First-principles data

[ωB97M-V//ωB97X-D3(BJ)] gaseous Co(NO), name: nitrosylcobalt (remark: a ground state's spin is unsure; spin-contaminated; lacks the spin-orbit correction): spin multiplicity of the ground state = 1
[ωB97M-V//ωB97X-D3(BJ)] gaseous FeBr(CO)⁻, anion of: bromo(carbonyl)iron (remark: spin-contaminated): spin multiplicity of the ground state = 3
[ωB97M-V//ωB97X-D3(BJ)] gaseous Rh(O2CH)3, name: tris(formato)rhodium: spin multiplicity of the ground state = 1
[ωB97M-V//ωB97X-D3(BJ)] gaseous Fe(iPr-amd)⁻, anion of: (N,N'-diisopropylacetamidinato)iron: spin multiplicity of the ground state = 5
[ωB97M-V//ωB97X-D3(BJ)] gaseous Ir(NH2NH)F5 (remark: spin-contaminated): ground-state spin multiplicity = 2
[ωB97M-V//ωB97X-D3(BJ)] gaseous WOBr2⁻, anion of: dibromooxotungsten: spin multiplicity of the ground state = 2
[ωB97M-V//ωB97X-D3(BJ)] gaseous RhCl2, name: rhodium dichloride: spin multiplicity of the ground state = 4
[ωB97M-V//ωB97X-D3(BJ)] gaseous Pt(O2CH)2⁺, cation of: bis(formato)platinum: spin multiplicity of the ground state = 2